Simulation summary

Calculations on the rupture of the Si–N linkage upon OH⁻ attack on Si(NHSiH₃)(OH)₂–NHSiH₃ (a molecular model of silicon nitride) in aqueous media (3 additional explicit H₂O, etchant at 1 mol L⁻¹, associative reaction path) with ωB97M-V/C-PCM//B3LYP-D4 (remark: this method missed its lab check; ωB97M-V's Si-N barriers are far below those from measured etch rates) yield a Gibbs energy barrier at 25 °C (largest rise from the reactants or any minimum reached first) of 59.8 kJ/mol and a log10 of the Eyring rate per bond in s⁻¹ (25 °C, 1 mol/L of etchant) of 2.3. Calculations on the cleavage of the Ge–H bond in the SiGe cluster model Ge(SiH₃)(OH)₂-H by aqueous F⁻ (3 additional explicit H₂O, etchant at 1 mol L⁻¹, associative reaction path) with PBE0-D3(BJ)/SMD//B3LYP-D4 (remark: this method missed its lab check; ωB97M-V's barriers for Ge and SiGe are far above those from measured etch rates) yield a Gibbs energy barrier at 25 °C (largest rise from the reactants or any minimum reached first) of 125.1 kJ/mol and a log10 of the Eyring rate per bond in s⁻¹ (25 °C, 1 mol/L of etchant) of -9.1. With LC-ωPBE-D3(BJ)/SMD//B3LYP-D4, we obtain for the aqueous cleavage of the Si-Si bond of Si(SiH3)3-SiH3 (a cluster model of silicon) by water (3 further explicit waters, in pure water, direct path with no adduct) (remark: this method missed its lab check) a Gibbs energy barrier at 25 °C (largest rise from the reactants or any minimum reached first) of 167.7 kJ/mol and a log10 of the Eyring rate per bond in s⁻¹ (25 °C, in pure water) of -16.6. With ωB97M-V/C-PCM//B3LYP-D4, we obtain for aqueous Hf-O scission with HF₂⁻ as the etching species (Hf(OH)₃-OHf(OH)₃ cluster for HfO₂) (1 further explicit water, etchant at 1 mol/L, a path on which the metal first binds the new group) (remark: this method missed its lab check; the metal has fewer neighbors than in many solids, so may react far more easily than its film; the metal may hold too few waters; with so few waters the separated reactants lie too high, so the etchant seems too reactive; ωB97M-V's barriers on metals are below measured ones; forms with a further bridge, which can be much lower, were left out) a Gibbs energy barrier at 25 °C (largest rise from the reactants or any minimum reached first) of 74.5 kJ/mol and a log10 of the Eyring rate per bond in s⁻¹ (25 °C, 1 mol/L of etchant) of -0.3. With ωB97M-V/SMD//B3LYP-D4, we obtain for the aqueous cleavage of the Nb-N bond of NbO(OH)2-NHNbO(OH)2 (a cluster model of the oxidised surface of a nitride of Nb) by HF2⁻ (3 further explicit waters, etchant at 1 mol/L, a path on which the metal first binds the new group) (remark: this method missed its lab check; the metal has fewer neighbors than in many solids, so may react far more easily than its film; the metal may hold too few waters; ωB97M-V's barriers on metals are below measured ones; forms with a further bridge, which can be much lower, were left out) a Gibbs energy barrier at 25 °C (largest rise from the reactants or any minimum reached first) of 35.4 kJ/mol and a log10 of the Eyring rate per bond in s⁻¹ (25 °C, 1 mol/L of etchant) of 6.6. With ωB97M-V/C-PCM//B3LYP-D4, we obtain for the wet-etch step in which HCl in water breaks the Ga-O bond of the Ga₂O₃ cluster model GaF₂(H₂O)-OGa(OH)₂(H₂O) (3 additional explicit water molecules, 1 M preassociated etchant, incoming ligand binds to the metal first) (remark: this method missed its lab check; the metal has fewer neighbors than in many solids, so may react far more easily than its film; the metal may hold too few waters; ωB97M-V's barriers on metals are below measured ones; forms with a further bridge, which can be much lower, were left out) a Gibbs energy barrier at 25 °C (largest rise from the reactants or any minimum reached first) of 50.8 kJ/mol and a log10 of the Eyring rate per bond in s⁻¹ (25 °C, 1 mol/L of preassociated etchant) of 3.9. With LC-ωPBE-D3(BJ)/SMD//B3LYP-D4, we obtain for the Si-O bond-breaking reaction in wet etching of borosilicate glass (modeled as a Si(OH)₃-OB(OH)₂ cluster) by aqueous HF (3 additional explicit H₂O, etchant at 1 mol L⁻¹, associative reaction path) (remark: this method missed its lab check) a Gibbs energy barrier at 25 °C (largest rise from the reactants or any minimum reached first) of 65.7 kJ/mol and a log10 of the Eyring rate per bond in s⁻¹ (25 °C, 1 mol/L of etchant) of 1.3. With ωB97M-V/C-PCM//B3LYP-D4, we obtain for the aqueous cleavage of the Si-Si bond of SiH2(OH)-SiH2BH3⁻ (a cluster model of boron-doped silicon) by OH⁻ (microsolvated by 3 extra waters, 1 mol/L etchant, associative route, not the most favorable path found) (remark: this method missed its lab check; continuum solvation is poor at so high a charge) a Gibbs energy barrier at 25 °C (largest rise from the reactants or any minimum reached first) of 88.7 kJ/mol. Calculations on the aqueous cleavage of the Si-O bond of Si(OSiH3)(OH)F-OSiH3 (a cluster model of SiO2) by water (helped by H3PO4) (3 further explicit waters, etchant at 1 mol/L, associative path) with r2SCAN-D4/SMD//B3LYP-D4 (remark: this method missed its lab check) yield a Gibbs energy barrier at 25 °C (largest rise from the reactants or any minimum reached first) of 59.3 kJ/mol and a log10 of the Eyring rate per bond in s⁻¹ (25 °C, 1 mol/L of etchant) of 2.4. Calculations on the wet-etch step in which HCl in water breaks the Mo-O bond of the MoO₃ cluster model MoO₂(OH)-OMoO₂OH (3 additional explicit water molecules, 1 M preassociated etchant, incoming ligand binds to the metal first) with LC-ωPBE-D3(BJ)/SMD//B3LYP-D4 (remark: this method missed its lab check; the metal has fewer neighbors than in many solids, so may react far more easily than its film; the metal may hold too few waters; ωB97M-V's barriers on metals are below measured ones; forms with a further bridge, which can be much lower, were left out) yield a Gibbs energy barrier at 25 °C (largest rise from the reactants or any minimum reached first) of 89.1 kJ/mol and a log10 of the Eyring rate per bond in s⁻¹ (25 °C, 1 mol/L of preassociated etchant) of -2.8. Calculations on Si-O bond breaking by HF(aq) in a cluster model of HSQ (SiH(OSiH₃)₂-OSiH₃) (3 additional explicit H₂O, etchant at 1 mol L⁻¹, associative reaction path) with ωB97M-V/C-PCM//B3LYP-D4 (remark: this method missed its lab check) yield a Gibbs energy barrier at 25 °C (largest rise from the reactants or any minimum reached first) of 70.8 kJ/mol and a log10 of the Eyring rate per bond in s⁻¹ (25 °C, 1 mol/L of etchant) of 0.4. Calculations on aqueous-phase rupture of the Si–O linkage in Si(OSiH₃)F₂-OSiH₃, a cluster mimicking SiO₂, by HF₂⁻ in the presence of NH₄⁺ (microsolvated by 3 additional H2O, c(preassociated etchant) = 1 mol/L, associative path) with ωB97M-V/SMD//B3LYP-D4 (remark: this method missed its lab check) yield a Gibbs energy barrier at 25 °C (largest rise from the reactants or any minimum reached first) of 27.8 kJ/mol and a log10 of the Eyring rate per bond in s⁻¹ (25 °C, 1 mol/L of preassociated etchant) of 7.9. With ωB97M-V/C-PCM//B3LYP-D4, we obtain for the aqueous cleavage of the Si-O bond of Si(OH)3-OAs(OH)2 (a cluster model of arsenic-doped oxide) by water (helped by H3PO4) (3 additional explicit H₂O, etchant at 1 mol L⁻¹, associative reaction path) (remark: this method missed its lab check) a Gibbs energy barrier at 25 °C (largest rise from the reactants or any minimum reached first) of 82.2 kJ/mol and a log10 of the Eyring rate per bond in s⁻¹ (25 °C, 1 mol/L of etchant) of -1.6. Calculations on neutral hydrolysis of the Si–O bond in the Ti silicate model cluster Si(OH)₃-OTi(OH)₃ in water (+3 explicit H2O, pure H2O, associative) with ωB97M-V/SMD//B3LYP-D4 (remark: this method missed its lab check; the metal has fewer neighbors than in many solids, so may react far more easily than its film; the metal may hold too few waters; forms with a further bridge, which can be much lower, were left out) yield a Gibbs energy barrier at 25 °C (largest rise from the reactants or any minimum reached first) of 67.7 kJ/mol and a log10 of the Eyring rate per bond in s⁻¹ (25 °C, in pure water) of 0.9. Calculations on the aqueous cleavage of the Si-O bond of Si(OH)2(O⁻)-OSiH3 (a cluster model of SiO2 in an alkali) by HF with H3O⁺ (microsolvated by 3 additional H2O, c(preassociated etchant) = 1 mol/L, associative path) with ωB97M-V/C-PCM//B3LYP-D4 (remark: this method missed its lab check) yield a Gibbs energy barrier at 25 °C (largest rise from the reactants or any minimum reached first) of 37.3 kJ/mol and a log10 of the Eyring rate per bond in s⁻¹ (25 °C, 1 mol/L of preassociated etchant) of 6.3. With r2SCAN-D4/SMD//B3LYP-D4, we obtain for Al-N cleavage by OH⁻(aq) in a model of AlN in alkali (cluster: [Al(OH)₃-NH₂]⁻) (hydrolysis reaction, 3 additional explicit waters, etchant concentration 1 mol/L) (remark: this method missed its lab check; continuum solvation is poor at so high a charge; the metal has fewer neighbors than in many solids, so may react far more easily than its film; the metal may hold too few waters; ωB97M-V's barriers on metals are below measured ones) a Gibbs energy barrier at 25 °C (largest rise from the reactants or any minimum reached first) of 7.9 kJ/mol and a log10 of the Eyring rate per bond in s⁻¹ (25 °C, 1 mol/L of etchant) of 11.4.